Simulation summary

Calculations on SnS2 [P-3m1] (1T polytype, in shear on (0001) along [2-1-10], other stresses relaxed) with r²SCAN+rVV10 (remark: the indices depend on the axes' setting, which may be turned 180° about c from the usual one) yield a smallest tin–sulfur separation at maximum stress between atoms that were neighbours at zero strain of 2.57 Å and a length of the longest original Sn–S bond at the stress maximum of 2.58 Å.